1. cubic CsClO4 (F-43m): an optimally tuned hybrid (PBE-based, with a spin-orbit correction) calculated energy difference ΔE$_{g}$ between the smallest direct and fundamental band gaps using the optimally tuned (OT) hybrid 0.00 eV
2. LiTlS2 (I-42d): an optimally tuned hybrid (PBE-based, with a spin-orbit correction) calculated energy difference ΔE$_{g}$ between the smallest direct and fundamental band gaps using the optimally tuned (OT) hybrid 0.00 eV
3. MoNICl2 (P-1): an optimally tuned hybrid (PBE-based, with a spin-orbit correction) calculated energy difference ΔE$_{g}$ between the smallest direct and fundamental band gaps using the optimally tuned (OT) hybrid 0.00 eV
4. LiBeSb (P63mc): an optimally tuned hybrid (PBE-based, with a spin-orbit correction) calculated energy difference ΔE$_{g}$ between the smallest direct and fundamental band gaps using the optimally tuned (OT) hybrid 0.42 eV
5. Mg$_{5}$TeSe$_{3}$S (P1, triclinic): an optimally tuned hybrid (PBE-based, with a spin-orbit correction) calculated energy difference ΔE$_{g}$ between the smallest direct and fundamental band gaps using the optimally tuned (OT) hybrid 0.00 eV
6. LiAlSi4O10 (P2): an optimally tuned hybrid (PBE-based) calculated energy difference ΔE$_{g}$ between the smallest direct and fundamental band gaps using the optimally tuned (OT) hybrid 0.19 eV, short-range HFX fraction α$_{SR}$ (tuned) 40.4 %, spread of the Wannier function used for tuning 0.81 Å²
7. BeP$_{2}$O$_{4}$F$_{4}$ (Cc, monoclinic): an optimally tuned hybrid (PBE-based) calculated energy difference ΔE$_{g}$ between the smallest direct and fundamental band gaps using the optimally tuned (OT) hybrid 0.05 eV, short-range HFX fraction α$_{SR}$ (tuned) 40.8 %, spread of the Wannier function used for tuning 1.92 Å²
8. Au$_{7}$P$_{10}$I (P-31m, trigonal): an optimally tuned hybrid (PBE-based, with a spin-orbit correction) calculated energy difference ΔE$_{g}$ between the smallest direct and fundamental band gaps using the optimally tuned (OT) hybrid 0.13 eV